elementary step *CH3CH(CH3)OH → *CH3CH(CH2)OH + *H on Rh(111) in the presence of 1.9 adsorbed MeCp per nm², surface cell area 1.57 nm² / optB88-vdW//rev-vdW-DF2 (remark: the same calculation in rev-vdW-DF2 missed its lab check on clean surfaces' barriers) / activation barrier from the adsorbed reactant 0.85 eV